DFT results

crystal, space group, system, functional, remark, result
Si-terminated PtSi(011) with an adsorbed Cl atom (axes b < a < c), -, -, r2SCAN+rVV10//rev-vdW-DF2, the same calculation in rev-vdW-DF2 missed its lab check, E_ad (negative = bound) -4.00 eV; reaction energy of formation from gaseous HCl and gaseous H2 -1.73 eV
NF3 on hydroxylated rutile SnO2 (110) with 4.7 on-top OH and 4.7 bridging OH groups per nm², -, "molecular adsorption, coverage 0.78 nm⁻²", r2SCAN+rVV10, -, surface distortion energy 0.00 eV; adsorbate distortion energy 0.00 eV; interaction energy between the deformed adsorbate and the deformed surface -0.27 eV; non-local van der Waals contribution to the adsorption energy -0.17 eV; ΔE_ZPE on adsorption 0.02 eV; highest harmonic vibrational frequency of the adsorbate 1036 cm-1
"HF(ads) on Si-terminated TiSi2(111), C54 phase", -, -, detailed balance with unit sticking on RPBE//rev-vdW-DF2, the same calculation in rev-vdW-DF2 missed its lab check on binding energies, common logarithm of the desorption rate coefficient k_des in s⁻¹ at 200 °C 13.5; common logarithm of the desorption rate coefficient k_des in s⁻¹ at 300 °C 13.5; common logarithm of the desorption rate coefficient k_des in s⁻¹ at 400 °C 13.4
"H/Si(111) (1 ML, one H on each top Si)", -, "O atom (in C2H5O2; bonded to C, and to Si of the surface) of reacted acetic acid (turned into C2H5O2 (with H from the slab, on Si)), at a coverage of 0.87/nm²", PBEsol ΔSCF on r2SCAN+rVV10 geometries, not checked against measurements; other products may be lower, "E_B(O 1s) − E_B(O 1s, O bonded to C in AcOH gas) -1.80 eV"
the gas-phase dissociation IrCp(PF3) → IrCp + PF3, -, -, ωB97M-V//ωB97X-D3(BJ), not checked against measurements; a ground state's spin is unsure, bond dissociation energy (BDE) at 0 K 2.75 eV
"a stack of MoSe2, MoSe2 and WSe2 (bottom to top) in AbA BaB AbA stacking", -, "sites lettered from the bottom, anions in capitals, strained to a common lattice", DFT (LDA), not checked against measurements; the LDA lacks long-range dispersion, layer-layer binding energy per vdW interface 13.64 meV/Å²
CH2CHCHO/Cu(111), -, -, rev-vdW-DF2, this method missed its lab check, "E_ad (negative = bound) -0.82 eV; ΔE_form with CH4, H2O and H2 gases as the energy reference 3.77 eV"
low-density amorphous InGaZnO4 (5.53 g/cm³), -, "O atom (bonded to 1 In and 2 Ga; 2.73 Å from the defect) at an O vacancy holding two H (charge +2; as one H on metal and a hydroxyl; the missing O was bonded to 2 In and 2 Zn; nearest metals In at 1.9 Å, In at 2.1 Å, Zn at 2.4 Å, Zn at 3.1 Å and Ga at 3.6 Å)", HSE06 on r2SCAN geometries, such values missed their lab check; a learned potential made the glass, ¹⁷O C_Q 6.00 MHz
BMe3 adsorbed on bare Ir(111), -, "molecular adsorption, coverage 0.98 nm⁻²", rev-vdW-DF2, "the same calculation in r2SCAN+rVV10 missed its lab check; at best metastable, as a reacted form is lower in r2SCAN+rVV10", "energy of adsorption, negative when adsorption is favorable -0.32 eV"
gaseous Cr(CO)5, -, name: pentacarbonylchromium, ωB97X-D3(BJ), -, ZPVE 1.156 eV
(101) face of alpha-cristobalite SiO2 carrying 4.9 hydroxyls per square nanometre as single silanols, -, "N atom (in Cl3H3MoN2; bonded to 2 H and N; donating an H bond to O) of the adsorbed product of the step O-MoCl4* + N2H4 → O-MoCl3(NHNH2)* + HCl (earlier: MoCl5 binds at O-H and loses Cl as HCl), at a coverage of 0.61/nm²", r2SCAN ΔSCF on r2SCAN+rVV10 geometries, not checked against measurements; the product may have lower forms, ΔE_B(N 1s) relative to N coordinated by 2 H and one N in N2H4 gas -0.07 eV; initial-state contribution to the N 1s core-level shift relative to N bonded to 2 H and N in gas-phase N2H4 2.38 eV; ΔBE_final-state(N 1s) vs. N bonded to 2 H and N in N2H4(g) -2.45 eV
Zr2Si, I4/mcm, interstitial Zr, RPBE, not checked against measurements, "E_f,eff (300 °C, stoichiometric composition) 6.03 eV"
ScCl3 + BH3 → ScHCl2 + BH2Cl (gas-phase ligand exchange), -, -, ωB97X-D3(BJ), -, Sc-H bond length in the first product (bond formed by the reaction) 1.79 Å; Mayer bond order (MBO) of the newly formed Sc–H bond in the first product 0.96; Hirshfeld charge of Sc in the first product 0.71 e
gas-phase dissociative electron attachment e⁻ + NMe2Pr → CH3NCH2CH2CH3 + CH3⁻, -, "parent molecule: N,N-dimethylpropylamine", r2SCAN-D4//ωB97X-D3(BJ), not checked against measurements, 0 K thermochemical limit for the reaction 2.98 eV
gaseous BCl2(OH2), -, name: aquadichloroboron, ωB97X-D3(BJ), -, ZPVE 0.841 eV; lowest harmonic vibrational frequency 50 cm-1; highest harmonic vibrational frequency 3794 cm-1
Ca-doped polar orthorhombic ZrO2 (Pca2₁) with Ca on 3.12% of cation sites and charge-compensating vacancies on 1.56% of O sites, -, "(001) film, ε_xx = ε_yy = 0%, single SQS cell (Zr31CaO63)", DFT-r2SCAN, not checked against measurements, calculated E_gap (counting any defect levels) 4.0 eV